First-principles data

When monoclinic La2TiVO6 (space group #14) is calculated with r2SCAN+U with independent particles and r2SCAN+U's gap, the variation of the optical absorption onset with polarisation is 0.12 eV, the high-frequency dielectric constant ε∞ in the independent-particle approximation is 7.40, the optical absorption coefficient α at 589 nm is 0.30 per μm and the theoretical maximum solar cell efficiency for a film 50 nm thick is 14.4 %.
We ran r2SCAN with independent particles and G0W0's gap on tetragonal Sn13O24 (space group #84) (gap: G0W0, wavelength: 589, thickness: 500) and found that its variation of the optical absorption onset with polarisation is 0.19 eV, its optical absorption coefficient α at 589 nm is 0.05 per μm, its theoretical maximum solar cell efficiency for a film 500 nm thick is 3.6 % and its high-frequency dielectric constant ε∞ in the independent-particle approximation is 4.19.
We ran r2SCAN+U with independent particles and r2SCAN+U's gap on monoclinic Fe4O5 (space group #4) (gap: own, wavelength: 589, thickness: 30) and found that its variation of the optical absorption onset with polarisation is 0.32 eV, its optical absorption coefficient α at 589 nm is 4.97 per μm, its theoretical maximum solar cell efficiency for a film 30 nm thick is 7.7 % and its high-frequency dielectric constant ε∞ in the independent-particle approximation is 6.56.
We ran r2SCAN+U with independent particles and HSE06's gap on trigonal Nb2V4O9 (space group #165) (gap: HSE06, wavelength: 589, thickness: 30) and found that its variation of the optical absorption onset with polarisation is 0.08 eV, its optical absorption coefficient α at 589 nm is 48.02 per μm, its theoretical maximum solar cell efficiency for a film 30 nm thick is 22.3 % and its high-frequency dielectric constant ε∞ in the independent-particle approximation is 9.69.
We ran r2SCAN+rVV10 with independent particles and HSE06's gap on monoclinic MgP4Te (space group #4) and found that its variation of the optical absorption onset with polarisation is 1.67 eV, its high-frequency dielectric constant ε∞ in the independent-particle approximation is 8.61, its theoretical maximum solar cell efficiency for a film 500 nm thick is 20.2 % and its optical absorption coefficient α at 589 nm is 3.03 per μm.
We ran r2SCAN with independent particles and HSE06's gap on LiGaWMo2O8 (space group Cmc21) (gap: HSE06, wavelength: 633, thickness: 500) and found that its variation of the optical absorption onset with polarisation is 0.09 eV, its optical absorption coefficient α at 633 nm is 0.00 per μm, its theoretical maximum solar cell efficiency for a film 500 nm thick is 10.2 % and its high-frequency dielectric constant ε∞ in the independent-particle approximation is 6.65.
When orthorhombic BaTb2S4 (space group #62) is calculated with r2SCAN+rVV10 with independent particles and HSE06's gap, the variation of the optical absorption onset with polarisation is 0.32 eV, the high-frequency dielectric constant ε∞ in the independent-particle approximation is 5.54, the theoretical maximum solar cell efficiency for a film 500 nm thick is 2.5 % and the optical absorption coefficient α at 589 nm is 0.00 per μm.
We ran r2SCAN+U with independent particles and r2SCAN+U's gap on triclinic iron(II) molybdate (space group #2) (gap: own, wavelength: 633, thickness: 200) and found that its variation of the optical absorption onset with polarisation is 0.26 eV, its optical absorption coefficient α at 633 nm is 6.84 per μm, its theoretical maximum solar cell efficiency for a film 200 nm thick is 24.1 % and its high-frequency dielectric constant ε∞ in the independent-particle approximation is 6.81.
When orthorhombic Cd9Ga4Te11 (space group #25) is calculated with r2SCAN+rVV10 with independent particles and HSE06's gap, the variation of the optical absorption onset with polarisation is 0.72 eV, the high-frequency dielectric constant ε∞ in the independent-particle approximation is 8.97, the theoretical maximum solar cell efficiency for a film 500 nm thick is 16.5 % and the optical absorption coefficient α at 589 nm is 8.41 per μm.
We ran r2SCAN+U with independent particles and HSE06's gap on LiPdCrO4 (space group P4122) (gap: HSE06, wavelength: 589, thickness: 200) and found that its variation of the optical absorption onset with polarisation is 0.09 eV, its optical absorption coefficient α at 589 nm is 0.00 per μm, its theoretical maximum solar cell efficiency for a film 200 nm thick is 5.0 % and its high-frequency dielectric constant ε∞ in the independent-particle approximation is 5.76.
We ran r2SCAN+rVV10 with independent particles and HSE06's gap on monoclinic Ba16GeO17 (space group #11) and found that its variation of the optical absorption onset with polarisation is 1.57 eV, its high-frequency dielectric constant ε∞ in the independent-particle approximation is 3.96, its theoretical maximum solar cell efficiency for a film 500 nm thick is 18.5 % and its optical absorption coefficient α at 589 nm is 2.46 per μm.
We ran r2SCAN+rVV10 with independent particles and HSE06's gap on orthorhombic Na2Cu2SeS (space group #59) and found that its variation of the optical absorption onset with polarisation is 2.60 eV, its high-frequency dielectric constant ε∞ in the independent-particle approximation is 6.19, its theoretical maximum solar cell efficiency for a film 500 nm thick is 32.5 % and its optical absorption coefficient α at 589 nm is 5.86 per μm.
When monoclinic chromium orthovanadate (space group #9) is calculated with r2SCAN+U with independent particles and r2SCAN+U's gap, the variation of the optical absorption onset with polarisation is 0.09 eV, the high-frequency dielectric constant ε∞ in the independent-particle approximation is 9.11, the optical absorption coefficient α at 589 nm is 23.32 per μm and the theoretical maximum solar cell efficiency for a film 50 nm thick is 16.3 %.
When orthorhombic Ga6Se5S4 (space group #59) is calculated with r2SCAN with independent particles and HSE06's gap, the variation of the optical absorption onset with polarisation is 1.47 eV, the high-frequency dielectric constant ε∞ in the independent-particle approximation is 5.90, the theoretical maximum solar cell efficiency for a film 500 nm thick is 10.5 % and the optical absorption coefficient α at 589 nm is 0.23 per μm.
When hexagonal Mg2TeS (space group #194) is calculated with r2SCAN+rVV10 with independent particles and HSE06's gap, the variation of the optical absorption onset with polarisation is 0.02 eV, the high-frequency dielectric constant ε∞ in the independent-particle approximation is 6.50, the theoretical maximum solar cell efficiency for a film 500 nm thick is 4.2 % and the optical absorption coefficient α at 589 nm is 0.18 per μm.
We ran r2SCAN with independent particles and HSE06's gap on Si2As11 (space group P2/m) (gap: HSE06, wavelength: 589, thickness: 500) and found that its variation of the optical absorption onset with polarisation is 0.75 eV, its optical absorption coefficient α at 589 nm is 10.06 per μm, its theoretical maximum solar cell efficiency for a film 500 nm thick is 21.2 % and its high-frequency dielectric constant ε∞ in the independent-particle approximation is 13.37.
We ran r2SCAN with independent particles and HSE06's gap on MoB2O6 (space group C2) (gap: HSE06, wavelength: 589, thickness: 500) and found that its variation of the optical absorption onset with polarisation is 0.03 eV, its optical absorption coefficient α at 589 nm is 0.00 per μm, its theoretical maximum solar cell efficiency for a film 500 nm thick is 0.0 %, its high-frequency dielectric constant ε∞ in the independent-particle approximation is 2.82 and its V-number is 35.1.
When orthorhombic vanadium monoxide (space group #59) (gap: own, wavelength: 589, thickness: 500) is calculated with r2SCAN+U with independent particles and r2SCAN+U's gap, the variation of the optical absorption onset with polarisation is 0.19 eV, the optical absorption coefficient α at 589 nm is 0.00 per μm, the theoretical maximum solar cell efficiency for a film 500 nm thick is 4.6 % and the high-frequency dielectric constant ε∞ in the independent-particle approximation is 5.81.
When orthorhombic YCuO3 (space group #62) is calculated with r2SCAN+U with independent particles and r2SCAN+U's gap, the variation of the optical absorption onset with polarisation is 0.07 eV, the high-frequency dielectric constant ε∞ in the independent-particle approximation is 11.13, the optical absorption coefficient α at 589 nm is 48.96 per μm and the theoretical maximum solar cell efficiency for a film 50 nm thick is 25.3 %.
We ran r2SCAN with independent particles and HSE06's gap on orthorhombic Na6BP(PO4)2 (space group #44) and found that its variation of the optical absorption onset with polarisation is 0.53 eV, its high-frequency dielectric constant ε∞ in the independent-particle approximation is 3.46, its theoretical maximum solar cell efficiency for a film 500 nm thick is 32.9 % and its optical absorption coefficient α at 589 nm is 8.54 per μm.
We ran r2SCAN with independent particles and HSE06's gap on orthorhombic Mn3TaO8 (space group #65) (gap: HSE06, wavelength: 193, thickness: 500) and found that its variation of the optical absorption onset with polarisation is 0.05 eV, its optical absorption coefficient α at 193 nm is 100.36 per μm, its theoretical maximum solar cell efficiency for a film 500 nm thick is 24.8 % and its high-frequency dielectric constant ε∞ in the independent-particle approximation is 7.46.
We ran r2SCAN+rVV10 with independent particles and HSE06's gap on triclinic LiCu4B10C10N10I5 (space group #1) (gap: HSE06, wavelength: 589, thickness: 500) and found that its variation of the optical absorption onset with polarisation is 2.35 eV, its optical absorption coefficient α at 589 nm is 4.89 per μm, its theoretical maximum solar cell efficiency for a film 500 nm thick is 25.7 % and its high-frequency dielectric constant ε∞ in the independent-particle approximation is 6.28.
We ran r2SCAN with independent particles and HSE06's gap on rhombohedral YSiS3 (space group #148) and found that its variation of the optical absorption onset with polarisation is 0.01 eV, its high-frequency dielectric constant ε∞ in the independent-particle approximation is 5.31, its theoretical maximum solar cell efficiency for a film 500 nm thick is 15.0 % and its optical absorption coefficient α at 589 nm is 0.00 per μm.
When monoclinic dysprosium disulfide (space group #14) is calculated with r2SCAN+rVV10 with independent particles and HSE06's gap, the variation of the optical absorption onset with polarisation is 0.13 eV, the high-frequency dielectric constant ε∞ in the independent-particle approximation is 8.53, the theoretical maximum solar cell efficiency for a film 500 nm thick is 3.7 % and the optical absorption coefficient α at 589 nm is 0.07 per μm.